DFT results

compound & symmetry & system & method & remark & result \\
\hline
non-crystalline In–Ga–Zn oxide with [In]:[Ga]:[Zn] = 3:1:1 & - & Zn atom (bonded to 3 O; to 4 O without the defect; 1.99 Å from the defect) at an O vacancy with one H 3.9 Å away (charge -1; as H on metal; the missing O was bonded to 2 In and 1 Zn; the metals nearest to the vacant site are Ga at 1.1 Å, Zn at 1.8 Å, Zn at 2.0 Å, In at 3.3 Å and Zn at 3.4 Å) & r2SCAN meta-GGA & not checked against measurements; a learned potential made the glass; it may ionize in a larger cell; metals trap two of the electrons, and in HSE06 such forms are almost never as stable as charge +1; without the cell's charged background, about 0.2 eV higher per unit of positive charge; with the core hole its sign may differ & initial-state Zn 1s binding-energy shift (relative to its element's mean in the defect-free film) 0.73 eV; initial-state Zn 1s binding-energy shift (relative to the same atom without the defect) 0.82 eV \\
CH$_3$CH$_2$I* → C$_2$H$_5$* + I* on Mo(110) precovered with 4.5 N(CH$_3$)$_2$/nm² & - & 1.12 nm² of surface per periodic cell & RPBE//rev-vdW-DF2 & the program warned about an electronic state; the layer rearranges into a higher form than its reference, and a lower one may exist; the barrier may be too low, as DFT didn't follow the whole path; the reactant is unbound in this method, so this means little & activation barrier from the adsorbed reactant 0.07 eV \\
GaP & - & Mg$_{\mathrm{Ga}}$–V$_{\mathrm{P}}$, charge +1, spin 1/2, about C3v symmetry, nucleus: Ga with 3 P at 2.32 Å, with the most spin, mean of 3 alike & PBEsol on HSE06 geometries & this charge is never the stable one; the isotropic part lacks core polarization & isotropic ⁶⁹Ga hyperfine coupling a 44.7 MHz; axial ⁶⁹Ga hyperfine coupling b (A∥ = a + 2b) 30.1 MHz \\
β-Ga$_2$O$_3$ & C2/m & Mg$_{\mathrm{Ga}}$–Si$_{\mathrm{Ga}}$, charge +1, spin 1/2, on the Ga site with 4 O at a mean 1.84 Å and the Ga site with 6 O at a mean 2.00 Å, about C1 symmetry, nucleus: O with 2 Ga at 1.92 to 2.09 Å and 1 Mg at 2.14 Å, with the most spin & DD-PBE0 on HSE06 geometries & - & isotropic ¹⁷O hyperfine coupling a -53.2 MHz; axial ¹⁷O hyperfine coupling b (A∥ = a + 2b) -131 MHz; quadrupole coupling eQVzz/h of ¹⁷O -14.5 MHz; net spin on the atom (in its Voronoi cell) 0.892 electrons \\
wurtzite Al$_{0.67}$Sc$_{0.33}$N alloyed with Y at 16.7% of the cation sites & - & (0001) film, in-plane biaxial strain -1%, a single quasi-random Al$_{24}$Sc$_{16}$Y$_8$N$_{48}$ configuration, best (lowest) unconstrained path found for reversing P in 48 f.u. & HSE06 on r2SCAN+rVV10 geometries & - & calculated band gap (at the transition state) 3.70 eV \\
cubic Ni & Fm$\bar{3}$m & free-standing 0.8 nm thick (111) film, 4-layer slab at 300 K, current in the [10$\bar{1}$] direction, from site projections within atomic spheres & DFT (PBEsol) & - & share of the ballistic conductance (layer 1 from the top) 26.8 %; share of the ballistic conductance (layer 2 from the top) 23.2 % \\
amorphous In-Ga mixed oxide with a molar In-to-Ga ratio of 3:1 & - & In atom (bonded to 7 O; to 6 O without the defect; 2.82 Å from the defect) at interstitial H (charge -1; as a hydroxyl; nearest metals In at 2.5 Å, In at 2.5 Å, In at 2.6 Å, In at 2.8 Å and In at 3.2 Å) & LAK on r2SCAN geometries & such values missed their lab check, which had only other elements; a learned potential made the glass; metals trap two of the electrons, and in HSE06 such forms are almost never as stable as charge +1; includes a lasting rearrangement of the glass; the sign means little, as η is near 1 & quadrupole coupling C_Q of ¹¹⁵In 120 MHz \\
elementary step CH$_3$NC(CH$_3$)NCH$_2$* → CH$_3$NC(CH$_3$)N* + CH$_2$* over (Ni,Si)-terminated NiSi(010) indexed with b < a < c & - & - & r2SCAN+rVV10//rev-vdW-DF2 & the same calculation in rev-vdW-DF2 missed its lab check & activation barrier from the adsorbed reactant 1.43 eV; energy of the transition state relative to the gas-phase reactant -2.95 eV \\
non-crystalline In–Ga–Zn oxide with [In]:[Ga]:[Zn] = 1:4:1 & - & O atom (bonded to 1 In, 1 Ga and 1 Zn; 2.57 Å from the defect) at an O vacancy holding two H (charge 0; as two H on metals; the missing O was bonded to 1 In, 1 Ga and 1 Zn; nearest metals Ga at 1.7 Å, Zn at 2.1 Å, In at 2.3 Å, Ga at 3.3 Å and Ga at 3.7 Å) & r2SCAN meta-GGA & such values missed their lab check; a learned potential made the glass; the sign means little, as η is near 1 & quadrupole coupling C_Q of ¹⁷O -4.26 MHz; field-gradient asymmetry η 0.90 \\
HfZrO$_4$ & Pc & V$_{\mathrm{Hf}}$, μ$_{tot}$(q = -1) = 1 μB, μ$_{tot}$(q = -2) = 0 μB & DD-r2SCAN & the host also self-traps holes; such barriers missed their lab check, and real ones can be far lower & Marcus capture barrier (hole capture at charge -2) 0.07 eV \\
3/4-ML F-covered GaN(0001) (ML = one F per top Ga) & - & reaction Ga* + F* + HBr(g) → GaBr* + HF(g) at a top Ga atom (originally bonded to 3 N and 3 F), simulation cell with a 1.40 nm² cross-section parallel to the surface & RPBE//r2SCAN+rVV10 & not checked against measurements; the polar slab has an unscreened field & reaction energy of the ligand's uptake -0.50 eV \\
(101) face of α-cristobalite (SiO$_2$) bearing 4.9 single silanols (≡Si–OH) per square nanometre & - & reaction O-AlMe2* + glycol → O-AlMe(OCH2CH2OH)* + CH4 (co-reactant's ligand exchange; following O-H* + AlMe3 → O-AlMe2* + CH4; the grafted Al is bonded to one O and one OH of the surface), calculated in a cell of 1.63 square nanometers & rev-vdW-DF2//r2SCAN+rVV10 & r2SCAN+rVV10 missed its lab check on barriers & activation barrier (from the adsorbed state) 0.70 eV; transition-state energy (relative to the separated reactants) -0.54 eV; reverse barrier (from the adsorbed products) 1.25 eV \\
MgO & - & Hg$_{\mathrm{Mg}}$, charge +1, spin 1/2, about D4h symmetry, nucleus: Mg with 6 O at 2.06 to 2.14 Å, 3.03 Å from the atom with the most spin, mean of 4 alike & r2SCAN on HSE06 geometries & - & quadrupole coupling eQVzz/h of ²⁵Mg 1.89 MHz; net spin on the atom (in its Voronoi cell) -0.003 electrons \\
fcc Cu bicrystal with substitutional Al at its Σ5 (310)[001] symmetric tilt boundary & - & GB doped with 1 Al per 0.20 nm², tension along z (GB normal) at 0 K, ε$_{xx}$ = ε$_{yy}$ = 0, 40-site bicrystal, min. width 3.6 Å, inter-GB distance 12 Å, ε$_{zz}$ referred to the undoped bicrystal length, σ$_{zz}$ > 0 for tension & RPBE & not fully relaxed & normal stress (at 16.5% strain) 9.1 GPa; normal stress (at 18% strain) 9.0 GPa; normal stress (at 21% strain) 9.0 GPa; normal stress (at 24% strain) 8.6 GPa \\
borophosphosilicate glass with a 3:2:14 molar ratio of boron to phosphorus to silicon (model composition Si$_{28}$B$_6$P$_4$O$_{75}$) & - & reaction B-O + HBr → B-Br + H-O of one molecule with one B-O bond, attack on B in one BO3 unit, breaking a representative 1.35 Å bond to the O that bridges 1 B and 1 Si at 142° & transition-state theory on r2SCAN+rVV10 & not checked against measurements; the glass is a bond-switching model; the highest of 2 saddles; no tunnelling or back reaction & log10 of the prefactor in s⁻¹ (including the zero-point term, 25 °C) 12.0; log10 of the rate constant in s⁻¹ (once the molecule is beside the bond, 400 °C) 0.3; log10 of the rate per bond in s⁻¹ (in equilibrium with the gas at 1 bar, 400 °C) -6.9; log10 of the prefactor in s⁻¹ (including the zero-point term, 400 °C) 12.2; log10 of the rate constant in s⁻¹ (once the molecule is beside the bond, 900 °C) 5.4; log10 of the rate per bond in s⁻¹ (in equilibrium with the gas at 1 bar, 900 °C) -1.7 \\
initially unpassivated iridium (100) surface with iodine adsorbed to an areal density of 0.9 atoms/nm² & - & simulation cell with a 1.18 nm² cross-section parallel to the surface & r2SCAN+rVV10 & - & number of broken back bonds in the cell 0 \\